Calculated properties

Nb₂RuAl₃ (space group P6₃/mmc) | HSE06 | elastic constant C44 118.4 GPa | ω_max(Γ) of the simulation cell 526.3 cm-1 | ν_VRH 0.272 | longitudinal acoustic velocity (polycrystalline average) 6.865 km s⁻¹ | vt (polycrystal) 3.845 km s⁻¹ | Debye characteristic temperature from elastic data 513.1 K
Pt₄Cu₃ (space group I4/mmm) | SevenNet-l3i5 (machine-learned potential) | elastic constant C44 99.93 GPa | ν_VRH 0.369 | longitudinal acoustic velocity (polycrystalline average) 4.269 km s⁻¹ | vt (polycrystal) 1.947 km s⁻¹ | Debye characteristic temperature from elastic data 271.2 K
Rb₂TeO₂F₄ (space group I4/m) | SevenNet-l3i5 (machine-learned potential) | elastic constant C44 6.27 GPa | ν_VRH 0.250 | longitudinal acoustic velocity (polycrystalline average) 2.230 km s⁻¹ | vt (polycrystal) 1.287 km s⁻¹ | Debye characteristic temperature from elastic data 154.7 K
V₃Ru₃Ga₂ (space group R3m) | PET-OMAD-S (machine-learned potential) | elastic constant C44 65.99 GPa | ν_VRH 0.346 | longitudinal acoustic velocity (polycrystalline average) 5.894 km s⁻¹ | vt (polycrystal) 2.861 km s⁻¹ | Debye characteristic temperature from elastic data 405.0 K
Y₃Au₅ (space group P6̄2m) | PET-OMAD-S (machine-learned potential) | elastic constant C44 44.82 GPa | ν_VRH 0.322 | longitudinal acoustic velocity (polycrystalline average) 3.594 km s⁻¹ | vt (polycrystal) 1.843 km s⁻¹ | Debye characteristic temperature from elastic data 221.4 K
PtPd₃Te₈ (space group P3̄m1) | PET-OMat-S (machine-learned potential) | elastic constant C44 24.51 GPa | ν_VRH 0.292 | longitudinal acoustic velocity (polycrystalline average) 3.272 km s⁻¹ | vt (polycrystal) 1.773 km s⁻¹ | Debye characteristic temperature from elastic data 200.0 K
SrRh2SiAs (space group I4mm) | SevenNet-0 (machine-learned potential) | elastic constant C44 28.34 GPa | ν_VRH 0.366 | longitudinal acoustic velocity (polycrystalline average) 4.349 km s⁻¹ | vt (polycrystal) 2.001 km s⁻¹ | Debye characteristic temperature from elastic data 253.4 K
ZrPtSi (space group P6̄2m) | PBEsol | elastic constant C44 107.7 GPa | ν_VRH 0.298 | longitudinal acoustic velocity (polycrystalline average) 5.438 km s⁻¹ | vt (polycrystal) 2.916 km s⁻¹ | Debye characteristic temperature from elastic data 383.8 K
ScV₂B₆ (space group P6/mmm) | SevenNet-l3i5 (machine-learned potential) | elastic constant C44 140.2 GPa | ν_VRH 0.244 | longitudinal acoustic velocity (polycrystalline average) 10.04 km s⁻¹ | vt (polycrystal) 5.841 km s⁻¹ | Debye characteristic temperature from elastic data 947.3 K
Ta₈W (space group I4/mmm) | EAM (force field) | elastic constant C44 89.99 GPa | ν_VRH 0.337 | longitudinal acoustic velocity (polycrystalline average) 4.202 km s⁻¹ | vt (polycrystal) 2.082 km s⁻¹ | Debye characteristic temperature from elastic data 266.9 K
CrPd₂Au (space group P4/mmm) | PET-OMat-S (machine-learned potential) | elastic constant C44 90.88 GPa | ν_VRH 0.272 | longitudinal acoustic velocity (polycrystalline average) 4.112 km s⁻¹ | vt (polycrystal) 2.300 km s⁻¹ | Debye characteristic temperature from elastic data 305.2 K
La₅Ag₄Sn (space group P4/mmm) | PET-OMat-S (machine-learned potential) | elastic constant C44 19.58 GPa | ν_VRH 0.334 | longitudinal acoustic velocity (polycrystalline average) 3.173 km s⁻¹ | vt (polycrystal) 1.582 km s⁻¹ | Debye characteristic temperature from elastic data 172.7 K